Calculated properties

monoclinic ordered Cd0.4Zn0.6O (space group Cm), uniaxially strained by +2.4% along [100] / HSE06 / cell length a 11.52 Å / unit cell dimension b 3.346 Å / c 8.270 Å / ρ_calc 6.131 g/cc / average nearest-neighbor distance 2.023 Å / minimum first-shell distance around Zn 1.969 Å
trigonal HfZrPtTe6 (space group P3m1) / r2SCAN+D3(BJ) / cell length a 3.986 Å / c 19.02 Å / ρ_calc 7.810 g/cc / average nearest-neighbor distance 2.823 Å